Computed values

When Pt2Se8SnZr [P1, no. 1] (+2% equibiaxial strain in (001)) is calculated with mTASK, the calculated band gap E_g is 1.16 eV.
We ran r2SCAN+D3(BJ) on C6F8O4 [P-1] and found that its calculated band gap E_g is 3.32 eV.
When C4H10N2S4 [P21/c, no. 14] (P = 8 GPa) is calculated with r2SCAN+D4, the calculated band gap E_g is 0.00 eV.
When carbon ditelluride [Cmce, no. 64] (P = 0.5 GPa) is calculated with HSE06+D3, the calculated band gap E_g is 1.06 eV.